First-principles data

At the SevenNet-0 (machine-learned potential) level, Cd2SeS (space group P-4m2) (+0.75% biaxial strain in the (001) plane) shows an E(ε) − E(0) of 0.383 meV/atom and a mean in-plane stress (negative in compression) of 0.290 GPa.

According to MACE-MPA-0 (machine-learned potential), Mg2CuO3 (space group Immm) (-1.6% uniaxial strain along [010]) has an E(ε) − E(0) of 1.303 meV/atom and a uniaxial stress (+ tensile, − compressive) of -2.783 GPa.

According to PET-OMat-S (machine-learned potential), Pb2SnTiO6 (space group Pmm2) (+6.75% shear strain between [100] and [010]) has an E(ε) − E(0) of 16.30 meV/atom and a shearing stress (τ) of 5.218 GPa.

According to rigid-ion Morse (force field), GeSi3O8 (space group P2/m) (-2% biaxial strain in the (010) plane) has an E(ε) − E(0) of 10.00 meV/atom and a mean in-plane stress (negative in compression) of -9.726 GPa.

According to non-SCC DFTB (tight binding), low cristobalite (SiO2) (+3.38% shear strain between [110] and [001]) has an E(ε) − E(0) of 3.417 meV/atom and a shearing stress (τ) of 2.402 GPa.

At the MACE-MPA-0 (machine-learned potential) level, Zr3Ti2N5 (space group C2/m) (+6.75% shear strain between [001] and [010]) shows an E(ε) − E(0) of 22.49 meV/atom and a shearing stress (τ) of 9.628 GPa.

According to DFT (PBEsol), wurtzite GaP (space group P63mc) (+3.6% shear strain between [11-20] and [0001]) has an E(ε) − E(0) of 3.462 meV/atom and a shearing stress (τ) of 1.528 GPa.

At the DFT (PBEsol) level, GeS (space group R3m) (+1% uniaxial strain along [0001]) shows an E(ε) − E(0) of 0.196 meV/atom and a uniaxial stress (+ tensile, − compressive) of 0.470 GPa.

According to SevenNet-l3i5 (machine-learned potential), NbVN2 (space group Pmm2) (+1.6% biaxial strain in the (001) plane) has an E(ε) − E(0) of 8.304 meV/atom and a mean in-plane stress (negative in compression) of 8.053 GPa.

According to PET-OMat-S+D3(BJ) (machine-learned potential), WMoS2Se2 (space group P-6m2) (-1% uniaxial strain along [1-100]) has an E(ε) − E(0) of 1.119 meV/atom and a uniaxial stress (+ tensile, − compressive) of -1.940 GPa.

According to MACE-MPA-0 (machine-learned potential), PtPd3Ge2Si2 (space group Pm) (+2.25% shear strain between [010] and [001]) has an E(ε) − E(0) of 1.328 meV/atom and a shearing stress (τ) of 1.207 GPa.

According to MACE-MPA-0 (machine-learned potential), a 2D sheet of InAsS4 (+2% biaxial strain in its plane) has an E(ε) − E(0) of 5.876 meV/atom and an avg. in-plane σ2D (tension > 0) of 1.193 N/m.

According to optB88-vdW, zinc-blende InBi (-2.4% biaxial strain in the (110) plane, other dimensions held) has an E(ε) − E(0) of 10.42 meV/atom and a mean in-plane stress (negative in compression) of -1.823 GPa.

At the PET-MAD-S 1.6+D3(BJ) (machine-learned potential) level, Hf8O13 (space group R-3) (+0.8% biaxial strain in the (10-10) plane) shows an E(ε) − E(0) of 1.245 meV/atom and a mean in-plane stress (negative in compression) of 1.759 GPa.

According to PET-MAD-S 1.6 (machine-learned potential), orthorhombic RuB2 (-1.6% uniaxial strain along [100]) has an E(ε) − E(0) of 2.900 meV/atom and a uniaxial stress (+ tensile, − compressive) of -6.651 GPa.

According to DFT (PBE), Cs2PbSnBr6 (space group P4/mmm) (+3.6% uniaxial strain along [100]) has an E(ε) − E(0) of 5.937 meV/atom and a uniaxial stress (+ tensile, − compressive) of 1.204 GPa.

At the GFN1-xTB (tight binding) level, BAs (space group P63/mmc) (-3% biaxial strain in the (0001) plane) shows an E(ε) − E(0) of 60.92 meV/atom and a mean in-plane stress (negative in compression) of -20.93 GPa.

According to PET-OMAD-S (machine-learned potential), TiTaNbCo9 (space group P4mm) (+2.4% biaxial strain in the (001) plane, other dimensions held) has an E(ε) − E(0) of 19.91 meV/atom and a mean in-plane stress (negative in compression) of 11.57 GPa.

At the PBE+D3(BJ) level, CsI (space group Fm-3m) (-3% biaxial strain in the (001) plane) shows an E(ε) − E(0) of 10.51 meV/atom and a mean in-plane stress (negative in compression) of -1.077 GPa.

At the PBE+D3(BJ) level, InTe (space group C2/m) (-0.75% biaxial strain in the (001) plane) shows an E(ε) − E(0) of 0.642 meV/atom and a mean in-plane stress (negative in compression) of -0.443 GPa.

At the GFN1-xTB (tight binding) level, Ga2PAs (space group P3m1) (+0.8% uniaxial strain along [0001]) shows an E(ε) − E(0) of 0.557 meV/atom and a uniaxial stress (+ tensile, − compressive) of 0.947 GPa.

At the MACE-MPA-0 (machine-learned potential) level, MnSnNP (space group P3m1) (-0.5% uniaxial strain along [1-100]) shows an E(ε) − E(0) of 0.058 meV/atom and a uniaxial stress (+ tensile, − compressive) of -0.238 GPa.

According to DFT (PBEsol), SnSi5Ge6 (space group Pmm2) (+1.5% uniaxial strain along [010]) has an E(ε) − E(0) of 2.035 meV/atom and a uniaxial stress (+ tensile, − compressive) of 1.914 GPa.

According to PET-OMAD-S+D3(BJ) (machine-learned potential), LiInBr2I2 (space group P2/m) (+1% biaxial strain in the (100) plane) has an E(ε) − E(0) of 0.876 meV/atom and a mean in-plane stress (negative in compression) of 0.492 GPa.

According to DFT (PBEsol), hcp Cu (+1.2% biaxial strain in the (11-20) plane) (remark: doubtful) has an E(ε) − E(0) of 2.538 meV/atom.

At the PBE+D3(BJ) level, W2S3Se (space group Pmm2) (+2% uniaxial strain along [001], other dimensions held) shows an E(ε) − E(0) of 5.097 meV/atom and a uniaxial stress (+ tensile, − compressive) of 4.423 GPa.

At the DFT (PBEsol) level, CaMgZn4As4 (space group P2/m) (-3.6% biaxial strain in the (001) plane, other dimensions held) shows an E(ε) − E(0) of 26.73 meV/atom and a mean in-plane stress (negative in compression) of -6.609 GPa.

According to r2SCAN meta-GGA, A15 Nb3Ir (-1.2% biaxial strain in the (001) plane) has an E(ε) − E(0) of 8.454 meV/atom and a mean in-plane stress (negative in compression) of -6.308 GPa.

According to GFN1-xTB (tight binding), W3ZrS4Se4 (space group P-6m2) (-2.4% biaxial strain in the (0001) plane) (remark: doubtful: it relaxed to a cell whose proportions differ from the given one's by over 8%) has an E(ε) − E(0) of 14.46 meV/atom and a mean in-plane stress (negative in compression) of -4.816 GPa.

According to DFT (PBEsol), In2Ga2As3Sb (space group Cm) (-3% biaxial strain in the (001) plane) has an E(ε) − E(0) of 15.33 meV/atom and a mean in-plane stress (negative in compression) of -3.004 GPa.

According to DFT (PBEsol), W3MoO12 (space group P4) (-2% uniaxial strain along [001]) has an E(ε) − E(0) of 3.829 meV/atom and a uniaxial stress (+ tensile, − compressive) of -4.610 GPa.

At the PET-OMAD-S (machine-learned potential) level, Co3ZnSi5 (space group P3m1) (+3.6% biaxial strain in the (0001) plane, other dimensions held) shows an E(ε) − E(0) of 35.78 meV/atom and a mean in-plane stress (negative in compression) of 11.53 GPa.